Calculated properties

Task: estimate the r2SCAN result for GeSb2Te4 (space group R3m, #160).
Answer: computed direct band gap 0.173 eV

Q: What does HSE06@PBE give for hexagonal La2O3 (space group P-3m1)?
A: The computed direct band gap is 5.815 eV.
In the lab, La2O3 (C-form, Ia-3) shows an optical gap of 5.6 eV (film, onset of strong absorption, UV absorption edge).